Simulation summary

ordered NiSi0.25Ge0.75 (Pm) (at a pressure of 1.5 GPa) was studied in DFT-PBEsol, where its distance from nickel to the furthest atom in its first coordination sphere equals 2.791 Å and its relative change in volume ΔV/V0 equals -0.910 %. Within DFT-r2SCAN, Pt4Pd3NiSi8 (Pm) (+1% biaxial strain in the (001) plane) is found to have a distance from nickel to the furthest atom in its first coordination sphere of 2.918 Å and a strain perpendicular to the (001) plane of -0.828 %. Ge1 Ni1 Pt1 Si1 (Pmn21) ((001)-plane biaxial strain: -1.2%) was studied in DFT-PBEsol, where its distance from nickel to the furthest atom in its first coordination sphere equals 2.967 Å and its strain perpendicular to the (001) plane equals 1.336 %. Fe2 Mn1 Ni3 (Pmmm) ((100)-plane biaxial strain: -2.4%) was studied in DFT-PBEsol, where its distance from nickel to the furthest atom in its first coordination sphere equals 2.490 Å and its strain perpendicular to the (100) plane equals 1.385 %. Au2 Cd3 Ni3 (Pmmm) was studied in DFT-PBE, where its distance from nickel to the furthest atom in its first coordination sphere equals 2.943 Å. Within DFT-r2SCAN, NiCu3 (Cmmm) (at 4.5 GPa) is found to have a distance from nickel to the furthest atom in its first coordination sphere of 2.859 Å and a relative change in volume ΔV/V0 of -2.389 %. Al8 Co4 Ni1 Pt2 Ti1 (Imm2) ((001)-plane biaxial strain: +1%) was studied in DFT-PBE, where its distance from nickel to the furthest atom in its first coordination sphere equals 2.831 Å and its strain perpendicular to the (001) plane equals -0.920 %. Au2 Ni1 Pd2 Pt3 (Fmm2) was studied in DFT-PBE, where its distance from nickel to the furthest atom in its first coordination sphere equals 2.855 Å. Fe2 Mn1 Ni5 Pt4 (Pmm2) (+3% [100] uniaxial strain) was studied in DFT-PBEsol, where its distance from nickel to the furthest atom in its first coordination sphere equals 2.736 Å and its mean ε_trans equals -1.031 %. Within DFT-PBEsol, orthorhombic TiNiSi (Pnma) is found to have a distance from nickel to the furthest atom in its first coordination sphere of 2.867 Å. Al6 Cu1 Ni4 Pt1 (Pm) (+0.5% [010] uniaxial strain) was studied in DFT-PBEsol, where its distance from nickel to the furthest atom in its first coordination sphere equals 2.935 Å and its mean ε_trans equals -0.202 %. Ni1 Si2 Zr1 (Pmn21) (+1.5% [001] uniaxial strain) was studied in DFT-PBE, where its distance from nickel to the furthest atom in its first coordination sphere equals 2.723 Å and its mean ε_trans equals -0.414 %. Cu2 Ni2 Ru1 (C2/m) ((100)-plane biaxial strain: -3%) was studied in DFT-PBEsol, where its distance from nickel to the furthest atom in its first coordination sphere equals 2.627 Å and its strain perpendicular to the (100) plane equals 3.781 %. Na2 Ni1 O2 (Immm) (+3% [100] uniaxial strain) was studied in DFT-PBEsol, where its distance from nickel to the furthest atom in its first coordination sphere equals 1.894 Å and its mean ε_trans equals -0.532 %. Ni1 Sc3 Si3 (C2/m) ((001)-plane biaxial strain: -4.5%) was studied in DFT-PBEsol, where its distance from nickel to the furthest atom in its first coordination sphere equals 2.415 Å and its strain perpendicular to the (001) plane equals 3.368 %. Al4 Ni1 (C2/m) (at a pressure of 15 GPa) was studied in DFT (LDA), where its distance from nickel to the furthest atom in its first coordination sphere equals 2.675 Å and its relative change in volume ΔV/V0 equals -11.20 %.